Crystal & Symmetry & Case & Functional & Remark & Result \\
\hline
rhombohedral NiHgF6 & R-3 & neutral Li at an interstitial site (Li_{i}), 32-atom cell & PBEsol+SOC & - & total spin magnetic moment of the cell 1.001 Bohr magnetons; largest on-site spin moment 0.242 Bohr magnetons; highest atom-resolved orbital moment mL in absolute value 0.011 Bohr magnetons \\
orthorhombic Ti3Co3RuAl & C2221 & - & DFT-r2SCAN & - & atomic volume 13.2 Å³ per atom \\
SnSi7Ge8 & P-42m & neutral Si vacancy (site 4 of 4), 32-atom cell, from the pure elements & vdW-DF & doubtful: it includes the strain energy of another functional's geometry & defect formation energy 1.62 eV \\
hexagonal YPt2Ni3 & P6/mmm & - & DFT-r2SCAN & doubtful & degree of spin polarisation around EF -42.59 %; largest on-site spin moment 0.631 Bohr magnetons \\
monoclinic NbW4S10 & Cm & neutral S vacancy (V_{S}) (site 6 of 10), 30-atom cell & GFN1-xTB (tight binding) & - & density of states N(E) averaged over approximately EF ± 0.4 eV 0.309 states/eV per atom \\
orthorhombic SrAgCuGe2 & F222 & - & DFT-HSE06 & - & density of states N(E) averaged over approximately EF ± 0.4 eV 0.288 states/eV per atom \\
TiV2N & P4/nmm & neutral V-on-Ti antisite, 32-atom cell & HSEsol & - & density of states N(E) averaged over approximately EF ± 0.4 eV 0.531 states/eV per atom \\
CdZn5Se4Te2 & P31m & - & SOGGA11-X & - & theoretical band gap 3.63 eV \\